First-principles data

1. amorphous mixed oxide of indium, gallium and zinc in the atomic proportions 1:3:6, O atom (bonded to 1 In, 1 Ga and 1 Zn; 3.49 Å from the defect) at an O vacancy (charge 0; the missing O was bonded to 1 In, 1 Ga and 1 Zn; nearest metals Ga at 1.7 Å, In at 1.8 Å, Zn at 2.5 Å, Zn at 3.3 Å and Zn at 3.5 Å): HSE06 on r²SCAN geometries (remark: such values missed their lab check; a learned potential made the glass) C_Q (e²qQ/h) of ¹⁷O 5.06 MHz
2. glassy InGaZnO$_4$, O atom (bonded to 1 In, 1 Ga and 1 Zn; to 1 In and 2 Ga without the defect; 3.98 Å from the defect) at an O vacancy (charge +2; the missing O was bonded to 1 Ga and 2 Zn; nearest metals Zn at 2.2 Å, Ga at 2.5 Å, Zn at 2.8 Å, Ga at 3.1 Å and Ga at 3.5 Å): LAK on r²SCAN geometries (remark: such values missed their lab check; a learned potential made the glass) C_Q (e²qQ/h) of ¹⁷O 4.84 MHz
3. indium gallium oxide (amorphous, 1 In per 2 Ga), O atom (bonded to 2 In and 1 Ga; 3.27 Å from the defect) at interstitial H (charge -1; as H on metal; nearest metals In at 1.8 Å, Ga at 1.9 Å, Ga at 3.2 Å, In at 3.3 Å and Ga at 3.7 Å): HSE06 on r²SCAN geometries (remark: such values missed their lab check; a learned potential made the glass; usually not the lowest form at this charge) C_Q (e²qQ/h) of ¹⁷O 5.32 MHz
4. gallium zinc oxide (amorphous, 1 Ga per 2 Zn), O atom (bonded to 1 Ga and 3 Zn at 1.87 to 2.11 Å), defect-free, quenched sample 2: r²SCAN with semicore states (remark: such values missed their lab check; a learned potential made the glass) C_Q (e²qQ/h) of ¹⁷O -2.31 MHz
5. amorphous mixed oxide of indium, gallium and zinc in the atomic proportions 1:2:1, O atom (bonded to 2 Ga and 1 Zn; 2.41 Å from the defect) at an O vacancy holding two H (charge +2; as one H on metal and a hydroxyl; the missing O was bonded to 1 In, 2 Ga and 1 Zn; nearest metals Ga at 1.7 Å, Ga at 2.2 Å, In at 2.4 Å, Zn at 2.5 Å and Zn at 3.6 Å): r²SCAN (remark: such values missed their lab check; a learned potential made the glass) C_Q (e²qQ/h) of ¹⁷O 5.74 MHz, electric field gradient asymmetry parameter 0.42
6. amorphous mixed oxide of indium, gallium and zinc in the atomic proportions 4:1:1, O atom (bonded to 2 Ga and 1 Zn at 1.81 to 1.95 Å), defect-free, quenched sample 2: r²SCAN (remark: such values missed their lab check; a learned potential made the glass) C_Q (e²qQ/h) of ¹⁷O 5.36 MHz, electric field gradient asymmetry parameter 0.12
7. amorphous mixed oxide of indium, gallium and zinc in the atomic proportions 1:4:1, O atom (bonded to 1 In and 2 Ga; 2.47 Å from the defect) at an O vacancy holding two H (charge 0; as two H on metals; the missing O was bonded to 3 Ga; nearest metals Ga at 1.8 Å, Ga at 2.0 Å, Ga at 2.4 Å, Ga at 2.8 Å and Zn at 3.2 Å): r²SCAN (remark: such values missed their lab check; a learned potential made the glass) C_Q (e²qQ/h) of ¹⁷O 6.23 MHz, electric field gradient asymmetry parameter 0.48
8. amorphous In-Ga-Zn oxide (In:Ga:Zn = 1:1:4), O atom (bonded to 2 In and 1 Ga; 3.36 Å from the defect) at an O vacancy holding one H (charge -1; as H on metal; the missing O was bonded to 4 Zn; nearest metals Zn at 1.5 Å, Zn at 1.7 Å, In at 2.1 Å, Zn at 2.7 Å and Zn at 3.3 Å): HSE06 on r²SCAN geometries (remark: such values missed their lab check; a learned potential made the glass; it may ionize in a larger cell; metals trap two of the electrons, and in HSE06 such forms are almost never as stable as charge +1) C_Q (e²qQ/h) of ¹⁷O 4.98 MHz